{"compound": "SrPbWMoO8", "space_group": "I-4", "method": "BEEF-vdW", "lowest optical phonon at the zone centre (negative if imaginary) [cm⁻¹]": 58.99}
{"compound": "Cd1 Ni2 Sr1", "space_group": "R3̄m, #166", "method": "LDA", "lowest optical phonon at the zone centre (negative if imaginary) [cm⁻¹]": 68.29}
{"compound": "Au5 Ni1", "space_group": "P4/mmm, #123", "system": "with the lattice vectors of Pt₅Ni", "method": "r²SCAN", "lowest optical phonon at the zone centre (negative if imaginary) [cm⁻¹]": 53.38}
{"compound": "Ca1 In4 Zn2", "space_group": "I4/mmm, #139", "method": "GGA-PBEsol", "lowest optical phonon at the zone centre (negative if imaginary) [cm⁻¹]": -26.87}
{"compound": "Br4 Ga1 Hg1", "space_group": "P1̄, #2", "system": "at 3 GPa", "method": "r2SCAN+D3(BJ)", "lowest optical phonon at the zone centre (negative if imaginary) [cm⁻¹]": 25.23}
{"compound": "Na2MgSiTe4", "space_group": "I-42m", "system": "on the lattice of Na2MgSiSe4", "method": "MACE-MPA-0 (machine-learned potential)", "lowest optical phonon at the zone centre (negative if imaginary) [cm⁻¹]": 53.95}
{"compound": "ordered Cd₀.₂Zn₀.₈Te", "space_group": "R3m, #160", "method": "Stillinger-Weber (force field)", "lowest optical phonon at the zone centre (negative if imaginary) [cm⁻¹]": 30.43}
{"compound": "Ni5Al3", "space_group": "Im-3m", "method": "r²SCAN", "lowest optical phonon at the zone centre (negative if imaginary) [cm⁻¹]": -39.14}